Formula, Space group, Case, Theory, Remark, on-site force constant of Mo along the softest direction [eV/Å²], on-site force constant of Mo along the intermediate principal axis [eV/Å²], on-site force constant of Mo along the stiffest direction [eV/Å²]
3C-CSi, F-43m, "Mo on the C site (Mo_C), charge +2, Mo relaxed off the site", HSE06 hybrid DFT, "from a small supercell, whose images affect the defect strongly", 17.8, 32.2, 32.2